Simulation summary

Within B3LYP-D4/C-PCM, transition state 2 of the aqueous-phase In(OH)$_{2}$(H$_{2}$O)-PH$_{2}$ + HF reaction (In–P scission, cluster model of InP) (2 further explicit waters, etchant at 1 mol/L, a path on which the metal first binds the new group; at this point: In-F forms and In-O breaks) is found to have an In–P distance to the leaving group of 2.785 Å, an absolute value of the imaginary frequency of 115 1/cm, an In···F distance for the bond being formed of 2.586 Å and an angle between the forming bond and the leaving-group bond of 139 °.